First-principles data

Ca2PtSnO6 (P21/c), holes by HSE06 + spin-orbit coupling → Seebeck coefficient at 300 K and a carrier concentration of 1e+18 cm⁻³ 578 μV/K, Seebeck coefficient at 300 K and a carrier concentration of 1e+19 cm⁻³ 380 μV/K, Seebeck coefficient at 300 K and a carrier concentration of 1e+20 cm⁻³ 195 μV/K, Seebeck coefficient at 300 K and a carrier concentration of 1e+21 cm⁻³ 75 μV/K
cesium bromate (R3m), p-type transport by HSE06 + spin-orbit coupling → Seebeck coefficient at 300 K and a carrier concentration of 1e+18 cm⁻³ 597 μV/K, Seebeck coefficient at 300 K and a carrier concentration of 1e+19 cm⁻³ 400 μV/K, Seebeck coefficient at 300 K and a carrier concentration of 1e+20 cm⁻³ 211 μV/K, Seebeck coefficient at 300 K and a carrier concentration of 1e+21 cm⁻³ 76 μV/K
pyrite-type nickel diarsenide, p-type transport by HSE06 + spin-orbit coupling → Seebeck coefficient at 300 K and a carrier concentration of 1e+18 cm⁻³ 32 μV/K, Seebeck coefficient at 300 K and a carrier concentration of 1e+19 cm⁻³ 32 μV/K, Seebeck coefficient at 300 K and a carrier concentration of 1e+20 cm⁻³ 33 μV/K, Seebeck coefficient at 300 K and a carrier concentration of 1e+21 cm⁻³ 30 μV/K
BaTaSbO6 (P-31c), holes by HSE06 + spin-orbit coupling → Seebeck coefficient at 300 K and a carrier concentration of 1e+18 cm⁻³ 627 μV/K, Seebeck coefficient at 300 K and a carrier concentration of 1e+19 cm⁻³ 431 μV/K, Seebeck coefficient at 300 K and a carrier concentration of 1e+20 cm⁻³ 252 μV/K, Seebeck coefficient at 300 K and a carrier concentration of 1e+21 cm⁻³ 118 μV/K
ordered Sr₀.₅Ca₀.₅O (P4/mmm), conduction electrons by r²SCAN + spin-orbit coupling → Seebeck coefficient at 300 K and a carrier concentration of 1e+18 cm⁻³ -527 μV/K, Seebeck coefficient at 300 K and a carrier concentration of 1e+19 cm⁻³ -330 μV/K, Seebeck coefficient at 300 K and a carrier concentration of 1e+20 cm⁻³ -149 μV/K, Seebeck coefficient at 300 K and a carrier concentration of 1e+21 cm⁻³ -39 μV/K
YbI2 (P-3m1), holes by r²SCAN + spin-orbit coupling (remark: The undoped crystal's own electrons and holes change the coefficient by 10 μV/K or more up to 10¹⁹ per cm³ at 300 K, up to 10²¹ at 600 K and up to 10²¹ at 900 K, and the second set's often at heavier doping and lower temperature too. Those values, of which some even have their sign reversed, hang on the gap, and on giving electrons and holes the same relaxation time. r2SCAN usually makes a gap too narrow. HSE06 gives these bands a gap of 2.43 eV; The holes are so heavy that they may hop rather than move in bands, which the calculation assumes) → Seebeck coefficient at 300 K and a carrier concentration of 1e+18 cm⁻³ -639 μV/K, Seebeck coefficient at 300 K and a carrier concentration of 1e+19 cm⁻³ 346 μV/K, Seebeck coefficient at 300 K and a carrier concentration of 1e+20 cm⁻³ 490 μV/K, Seebeck coefficient at 300 K and a carrier concentration of 1e+21 cm⁻³ 296 μV/K
Ca₃AsCl₃ (Pm3̄m), p-type transport by r²SCAN + spin-orbit coupling → Seebeck coefficient at 300 K and a carrier concentration of 1e+18 cm⁻³ 464 μV/K, Seebeck coefficient at 300 K and a carrier concentration of 1e+19 cm⁻³ 270 μV/K, Seebeck coefficient at 300 K and a carrier concentration of 1e+20 cm⁻³ 106 μV/K, Seebeck coefficient at 300 K and a carrier concentration of 1e+21 cm⁻³ 41 μV/K
BaMgTe₂O₇ (Ama2), conduction electrons by r²SCAN + spin-orbit coupling → Seebeck coefficient at 300 K and a carrier concentration of 1e+18 cm⁻³ -582 μV/K, Seebeck coefficient at 300 K and a carrier concentration of 1e+19 cm⁻³ -383 μV/K, Seebeck coefficient at 300 K and a carrier concentration of 1e+20 cm⁻³ -187 μV/K, Seebeck coefficient at 300 K and a carrier concentration of 1e+21 cm⁻³ -35 μV/K
scandium tantalate (Pnc2), conduction electrons by r²SCAN + spin-orbit coupling → Seebeck coefficient at 300 K and a carrier concentration of 1e+18 cm⁻³ -579 μV/K, Seebeck coefficient at 300 K and a carrier concentration of 1e+19 cm⁻³ -381 μV/K, Seebeck coefficient at 300 K and a carrier concentration of 1e+20 cm⁻³ -194 μV/K, Seebeck coefficient at 300 K and a carrier concentration of 1e+21 cm⁻³ -79 μV/K
Ni-Hg compound NiHg₄ (Im3̄m), conduction electrons by r²SCAN + spin-orbit coupling (remark: The undoped crystal's own electrons and holes change the coefficient by 10 μV/K or more up to 10²¹ per cm³ at 300 K, up to 10²¹ at 600 K and up to 10²¹ at 900 K, and the second set's often at heavier doping and lower temperature too. Those values, of which some even have their sign reversed, hang on the overlap, and on giving electrons and holes the same relaxation time) → Seebeck coefficient at 300 K and a carrier concentration of 1e+18 cm⁻³ 2 μV/K, Seebeck coefficient at 300 K and a carrier concentration of 1e+19 cm⁻³ 2 μV/K, Seebeck coefficient at 300 K and a carrier concentration of 1e+20 cm⁻³ 2 μV/K, Seebeck coefficient at 300 K and a carrier concentration of 1e+21 cm⁻³ 4 μV/K
Ba5TeS4 (C2/m), electrons by r²SCAN + spin-orbit coupling → Seebeck coefficient at 300 K and a carrier concentration of 1e+18 cm⁻³ -502 μV/K, Seebeck coefficient at 300 K and a carrier concentration of 1e+19 cm⁻³ -307 μV/K, Seebeck coefficient at 300 K and a carrier concentration of 1e+20 cm⁻³ -130 μV/K, Seebeck coefficient at 300 K and a carrier concentration of 1e+21 cm⁻³ -31 μV/K
barium magnesium germanide BaMg₂Ge₂ (I4/mmm), p-type transport by r²SCAN + spin-orbit coupling (remark: The undoped crystal's own electrons and holes change the coefficient by 10 μV/K or more up to 10²⁰ per cm³ at 300 K, up to 10²¹ at 600 K and up to 10²¹ at 900 K, and the second set's often at heavier doping and lower temperature too. Those values, of which some even have their sign reversed, hang on the overlap, and on giving electrons and holes the same relaxation time. r2SCAN can close a real gap. HSE06 gives these bands no gap) → Seebeck coefficient at 300 K and a carrier concentration of 1e+18 cm⁻³ -1 μV/K, Seebeck coefficient at 300 K and a carrier concentration of 1e+19 cm⁻³ -1 μV/K, Seebeck coefficient at 300 K and a carrier concentration of 1e+20 cm⁻³ 1 μV/K, Seebeck coefficient at 300 K and a carrier concentration of 1e+21 cm⁻³ 10 μV/K